Calculations on monoclinic Ge1 O2 Sr2 Te2 (space group C2/m) with MGGAC yield a directional harmonic mean hole mass ⟨1/m$_h$*⟩⁻¹ of 0.430 m0.
Calculations on MgAl2GeO6 (space group R-3) with BLYP yield a directional harmonic mean hole mass ⟨1/m$_h$*⟩⁻¹ of 2.357 m0.